rutile GeO2, Zn_Ge center, charge -1, spin 1/2, about D2h symmetry, nucleus: Ge with 6 O at 1.87 to 1.91 Å, 5.74 Å from the atom with the most spin, mean of 2 alike by DFT-HSE06 (remark: the isotropic part lacks core polarization) => smallest-magnitude principal value of the ⁷³Ge hyperfine tensor 1.02 MHz, ⁷³Ge hyperfine principal value A_2 (ordered by magnitude) 1.04 MHz, largest-magnitude principal value of the ⁷³Ge hyperfine tensor 1.06 MHz
diamond-cubic Ge (Fd-3m), C on Ge's site next to a vacancy of Ge, at the measured lattice, charge -1, spin 1/2, about Cs symmetry, nucleus: Ge with 1 C at 1.99 Å and 3 Ge at 2.48 to 2.51 Å, 1.99 Å from the atom with the most spin, mean of 3 alike by DFT-HSE06 (remark: sensitive to the k-mesh; the isotropic part lacks core polarization) => smallest-magnitude principal value of the ⁷³Ge hyperfine tensor 11.6 MHz, ⁷³Ge hyperfine principal value A_2 (ordered by magnitude) 12.8 MHz, largest-magnitude principal value of the ⁷³Ge hyperfine tensor 13.4 MHz